Task: estimate the r2SCAN+rVV10 result for KLuAgTe4 (P4/nmm).
Answer: cell volume per atom 29.2 Å^3/atom